DFT results

Ge$_4$SSe$_3$ (space group Pm), Sb$_\text{Ge}$ defect (site 1 of 4), 25% Sb-doped; rev-vdW-DF2 (remark: doubtful); relative change in mean atomic volume: 2.319 %